r²SCAN+U, with HSE06's ε∞ predicts that thortveitite-type manganese(II) pyrophosphate has an ε$_{s}$ of 9.0. In the lab, it shows a static permittivity of 7.34 (ceramic, microwave frequency).